Relaxed structures from a DFT study of B on Si's site next to C on N's site in Si3N4 (P63/m)

They can include metastable forms and reference structures, such as a clean host or a free molecule. Learned potentials proposed many of the starting structures, and made any amorphous part.

A periodic cell (BCN95Si71, charge -1, net moment 1 μB), relaxed in HSE06:
168
Lattice="0 -13.173 0 11.4082 -6.5865 0 -3.8027 6.5865 11.6245" pbc="T T T"
N 8.624 -15.352 0.726
Si 5.396 -14.691 0.727
Si 10.025 -14.326 0.722
N 5.211 -12.964 0.726
N 1.375 -11.203 0.729
N 8.959 -11.166 0.722
Si -0.212 -10.494 0.727
Si 7.369 -10.407 0.723
N 0.003 -8.776 0.725
C 4.946 -8.689 0.726
N 7.551 -8.702 0.725
Si 1.601 -8.107 0.725
Si 9.15 -8.091 0.725
B 6.282 -7.748 0.725
N 1.404 -6.379 0.725
N 9.064 -6.362 0.726
N 5.18 -4.619 0.726
Si 3.604 -3.918 0.726
N 1.016 -2.17 0.725
N 3.804 -2.196 0.727
Si 2.423 -1.155 0.729
N 6.238 -6.843 2.088
Si 6.024 -5.142 2.15
N 10.39 -17.571 2.185
Si 7.812 -15.86 2.178
N 6.235 -15.136 2.179
N 2.396 -13.379 2.185
N 9.989 -13.37 2.173
Si 5.185 -12.011 2.178
Si 2.215 -11.65 2.185
Si 9.801 -11.638 2.168
N 3.803 -10.977 2.193
N 6.578 -10.978 2.175
Si 4.038 -9.248 2.202
N 2.43 -8.553 2.184
N 10.023 -8.555 2.172
Si 1.375 -5.426 2.176
Si 8.987 -5.431 2.176
N -0.008 -4.386 2.175
N 2.781 -4.41 2.176
N 7.602 -4.398 2.179
Si 0.199 -2.666 2.174
N 8.623 -15.348 3.631
Si 5.397 -14.693 3.631
Si 10.024 -14.323 3.626
N 5.216 -12.967 3.632
N 1.374 -11.205 3.641
N 8.973 -11.206 3.632
Si -0.21 -10.493 3.636
Si 7.389 -10.49 3.629
N -0.001 -8.775 3.634
N 7.61 -8.786 3.637
Si 1.593 -8.103 3.632
Si 9.193 -8.107 3.625
Si 6.228 -7.74 3.559
N 1.405 -6.377 3.631
N 9.031 -6.379 3.633
N 5.183 -4.648 3.611
Si 3.607 -3.926 3.623
N 1.016 -2.171 3.627
N 3.808 -2.203 3.633
Si 2.426 -1.159 3.638
N 4.823 -8.761 3.667
Si 5.183 -12.018 5.086
Si 2.213 -11.657 5.095
N 3.802 -10.978 5.096
N 6.587 -11.001 5.085
Si 4.016 -9.258 5.097
N 2.425 -8.557 5.09
N -1.41 -6.791 5.085
N 6.208 -6.801 5.055
Si 1.382 -5.429 5.083
Si 8.989 -5.432 5.082
Si -1.593 -5.065 5.081
Si 6.018 -5.082 5.066
N 0 -4.389 5.082
N 2.789 -4.415 5.079
N 7.608 -4.392 5.084
Si 0.211 -2.67 5.078
Si 7.817 -2.677 5.084
N -1.375 -1.97 5.082
N 6.233 -1.97 5.085
N 2.4 -0.21 5.096
N -1.016 2.18 5.091
N 8.625 -15.348 6.539
N 5.216 -12.969 6.54
N 8.979 -11.205 6.537
Si -0.206 -10.501 6.545
Si 7.394 -10.497 6.536
N 0.001 -8.783 6.542
N 4.821 -8.758 6.548
N 7.606 -8.782 6.535
Si 1.591 -8.106 6.541
Si 9.196 -8.106 6.533
Si -1.38 -7.742 6.538
Si 6.226 -7.739 6.515
N 1.407 -6.381 6.537
N 9.018 -6.379 6.538
N 5.182 -4.623 6.525
Si 3.597 -3.916 6.533
N 1.02 -2.173 6.528
N 3.807 -2.2 6.537
Si 5.396 -1.522 6.54
N 1.377 -11.212 6.552
Si 2.427 -1.155 6.561
Si 5.185 -12.019 7.995
N 3.804 -10.978 7.995
N 6.588 -10.994 7.99
Si 4.015 -9.262 7.997
N 2.428 -8.557 7.994
N -1.407 -6.794 7.993
N 6.198 -6.792 7.979
Si 1.381 -5.43 7.99
Si -1.591 -5.066 7.991
Si 6.014 -5.068 7.984
N -0.001 -4.39 7.982
N 2.787 -4.416 7.984
N 7.606 -4.39 7.989
Si 0.213 -2.67 7.978
Si 7.816 -2.673 7.993
N -1.378 -1.97 7.985
N 6.232 -1.97 7.992
N 2.407 -0.215 8.021
Si -2.42 1.157 7.991
Si 2.216 1.504 8.011
N -1.014 2.174 7.998
Si 7.394 -10.492 9.444
N 0.004 -8.789 9.446
N 4.82 -8.76 9.448
N 7.604 -8.775 9.441
Si 1.594 -8.105 9.448
Si -1.378 -7.746 9.448
Si 6.221 -7.735 9.44
N 1.412 -6.379 9.444
N -2.429 -4.616 9.444
N 5.173 -4.621 9.436
Si 3.589 -3.905 9.442
N 1.021 -2.175 9.409
N 3.809 -2.2 9.436
Si -2.209 -1.516 9.442
Si 5.391 -1.521 9.449
N -2.396 0.21 9.444
N 5.228 0.207 9.444
N -2.787 4.414 9.447
Si 2.427 -1.154 9.516
N 1.379 1.938 9.466
Si -0.196 2.661 9.455
Si 5.184 -12.018 10.901
N 3.799 -10.985 10.898
N 6.587 -10.985 10.895
Si 4.01 -9.273 10.9
N 2.432 -8.549 10.899
N -1.408 -6.792 10.899
N 6.187 -6.783 10.896
Si 1.383 -5.424 10.898
Si -1.588 -5.062 10.898
Si 5.998 -5.052 10.9
N 0 -4.39 10.885
N 2.776 -4.392 10.896
N 7.598 -4.386 10.898
Si 0.235 -2.661 10.874
Si 7.804 -2.666 10.901
N -1.373 -1.966 10.891
N 6.221 -1.968 10.903
Si -2.428 1.16 10.898
Si 2.221 1.444 10.927
N -1.022 2.177 10.901
N 2.435 -0.257 10.987
